Computed values

polar Pca2₁ phase of ZrO₂ with 6.25 cat.% Sc and compensating vacancies on 1.56% of O sites, biaxially strained (+3%) (001) film, one Zr₃₀Sc₂O₆₃ special quasi-random supercell, monodomain state, direction 1 the long axis and direction 3 the polar axis, with P measured from fluorite by r2SCAN+rVV10 (remark: not checked against measurements) → stiffness coefficient C44 72 GPa, stiffness coefficient C55 47 GPa, stiffness coefficient C66 78 GPa
polar Pca2₁ phase of Hf₀.₅Zr₀.₅O₂ with 12.5 cat.% Sb and compensating vacancies on 3.12% of O sites, zero stress, single Hf₁₄Zr₁₄Sb₄O₆₂ SQS, single domain, axis 1 ∥ long axis, axis 3 ∥ P (fluorite reference) by r²SCAN (remark: not checked against measurements) → stiffness coefficient C44 75 GPa, stiffness coefficient C55 32 GPa, stiffness coefficient C66 90 GPa
polar orthorhombic (Pca21) ZrO2 with Ce on 6.25% of the cation sites, with the dopants filling adjacent cation planes in turn, normal to the polar phase's b axis, stress-free, Zr30Ce2O64 cell, single domain, axis 1 the long one and 3 along the polarization as counted from fluorite by r2SCAN+rVV10 (remark: not checked against measurements) → stiffness coefficient C44 85 GPa, stiffness coefficient C55 85 GPa, stiffness coefficient C66 120 GPa
polar Pca2₁ phase of Hf₀.₅Zr₀.₅O₂ with 9.38 cat.% Pb and compensating vacancies on 4.69% of O sites, zero stress, single Zr₁₅Hf₁₄Pb₃O₆₁ SQS, single domain, axis 1 ∥ long axis, axis 3 ∥ P (fluorite reference) by r2SCAN+rVV10 (remark: not checked against measurements) → stiffness coefficient C44 78 GPa, stiffness coefficient C55 72 GPa, stiffness coefficient C66 92 GPa
polar orthorhombic (Pca21) ZrO2 with Bi on 18.8% of the cation sites and compensating vacancies on 4.69% of the O sites, stress-free, one quasi-random Zr26Bi6O61 cell, single domain, axis 1 the long one and 3 along the polarization as counted from fluorite by HSE06 (remark: not checked against measurements; a more distorted form of the stress-free polar phase is lower) → stiffness coefficient C44 64 GPa, stiffness coefficient C55 33 GPa, stiffness coefficient C66 76 GPa
polar Pca2₁ phase of ZrO₂ with 3.12 cat.% Ba and compensating vacancies on 1.56% of O sites, biaxially strained (-3%) (001) film, one Zr₃₁BaO₆₃ special quasi-random supercell, monodomain state, direction 1 the long axis and direction 3 the polar axis, with P measured from fluorite by PBEsol (remark: not checked against measurements) → stiffness coefficient C44 83 GPa, stiffness coefficient C55 91 GPa, stiffness coefficient C66 131 GPa
Hf₀.₅Zr₀.₅O₂ (polar orthorhombic, No. 29) doped with Gd and Ta on 6.25% and 6.25% of the cation sites respectively, zero stress, single Hf₁₄Zr₁₄Gd₂Ta₂O₆₄ SQS, single domain, axis 1 ∥ long axis, axis 3 ∥ P (fluorite reference) by PBEsol (remark: not checked against measurements) → stiffness coefficient C44 83 GPa, stiffness coefficient C55 84 GPa, stiffness coefficient C66 122 GPa
polar Pca2₁ phase of Hf₀.₅Zr₀.₅O₂ with 6.25 cat.% Ba and compensating vacancies on 3.12% of O sites, biaxially strained (+2%) (111) film, one Hf₁₅Zr₁₅Ba₂O₆₂ special quasi-random supercell, monodomain state, direction 1 the long axis and direction 3 the polar axis, with P measured from fluorite by LDA (remark: not checked against measurements; the polar phase is strongly distorted) → stiffness coefficient C44 76 GPa, stiffness coefficient C55 61 GPa, stiffness coefficient C66 73 GPa
polar orthorhombic (Pca21) ZrO2 with Nb on 12.5% of the cation sites and N on 6.25% of the anion sites, stress-free, one quasi-random Zr28Nb4O60N4 cell, single domain, axis 1 the long one and 3 along the polarization as counted from fluorite by PBEsol (remark: not checked against measurements) → stiffness coefficient C44 80 GPa, stiffness coefficient C55 84 GPa, stiffness coefficient C66 118 GPa
polar Pca2₁ phase of HfO₂ with 3.12 cat.% Mg and compensating vacancies on 1.56% of O sites, biaxially strained (-1%) (111) film, one Hf₃₁MgO₆₃ special quasi-random supercell, monodomain state, direction 1 the long axis and direction 3 the polar axis, with P measured from fluorite by r²SCAN (remark: not checked against measurements) → stiffness coefficient C44 92 GPa, stiffness coefficient C55 90 GPa, stiffness coefficient C66 130 GPa
polar Pca2₁ phase of HfO₂ with 12.5 cat.% Y and compensating vacancies on 3.12% of O sites, zero stress, single Hf₂₈Y₄O₆₂ SQS, single domain, axis 1 ∥ long axis, axis 3 ∥ P (fluorite reference) by PBEsol (remark: not checked against measurements) → stiffness coefficient C44 74 GPa, stiffness coefficient C55 55 GPa, stiffness coefficient C66 100 GPa
polar Pca2₁ phase of Hf₀.₅Zr₀.₅O₂ with 3.12 cat.% Mg and compensating vacancies on 1.56% of O sites, biaxially strained (-2%) (001) film, one Zr₁₆Hf₁₅MgO₆₃ special quasi-random supercell, monodomain state, direction 1 the long axis and direction 3 the polar axis, with P measured from fluorite by LDA (remark: not checked against measurements) → stiffness coefficient C44 85 GPa, stiffness coefficient C55 96 GPa, stiffness coefficient C66 138 GPa
N-doped Pca2₁ HfO₂ with N substituting on 6.25% of the anion sublattice and compensating O vacancies on 3.12% of O sites, mechanically free, Hf₃₂O₅₈N₄ cell, monodomain, long axis as 1, polarization as 3, sign of P taken from the fluorite reference by r²SCAN (remark: not checked against measurements) → stiffness coefficient C44 81 GPa, stiffness coefficient C55 80 GPa, stiffness coefficient C66 110 GPa
polar Pca2₁ phase of HfO₂ with 12.5 cat.% La and compensating vacancies on 3.12% of O sites, biaxially strained (0%) (111) film, one Hf₂₈La₄O₆₂ special quasi-random supercell, monodomain state, direction 1 the long axis and direction 3 the polar axis, with P measured from fluorite by r2SCAN+rVV10 (remark: not checked against measurements) → stiffness coefficient C44 76 GPa, stiffness coefficient C55 65 GPa, stiffness coefficient C66 88 GPa
polar Pca2₁ phase of HfO₂ with 6.25 cat.% Al and compensating vacancies on 1.56% of O sites, biaxially strained (0%) (111) film, one Hf₃₀Al₂O₆₃ special quasi-random supercell, monodomain state, direction 1 the long axis and direction 3 the polar axis, with P measured from fluorite by r2SCAN+rVV10 (remark: not checked against measurements) → stiffness coefficient C44 76 GPa, stiffness coefficient C55 62 GPa, stiffness coefficient C66 108 GPa
polar Pca2₁ phase of Hf₀.₅Zr₀.₅O₂ with 9.38 cat.% Ba and compensating vacancies on 4.69% of O sites, zero stress, single Zr₁₅Hf₁₄Ba₃O₆₁ SQS, single domain, axis 1 ∥ long axis, axis 3 ∥ P (fluorite reference) by r2SCAN+rVV10 (remark: not checked against measurements; a more distorted form of the stress-free polar phase is lower) → stiffness coefficient C44 76 GPa, stiffness coefficient C55 62 GPa, stiffness coefficient C66 79 GPa